Computed values

ordered Ba0.25Ca0.75ZnSn (space group No. 12) by r²SCAN (remark: doubtful: it includes the strain energy of another functional's geometry) -> mixing enthalpy with respect to P63/mmc BaZnSn and P63/mmc CaZnSn 15.54 meV atom⁻¹